With r2SCAN+rVV10, we obtain for an S atom (in CH3O2S; bonded to 2 O and C, and to W of the surface) of reacted MeSO3H (split into CH3O2S (on W) and OH (on W)) on bare W(110) slab (coverage 0.88 per nm²) (remark: other products may be lower) a length of the S–O bond of 1.54 Å, a length of the S–C bond of 1.78 Å, a sulfur–tungsten bond distance to the surface of 2.40 Å and a Δz above the uppermost heavy atom of the adsorbate-free surface of 2.1 Å.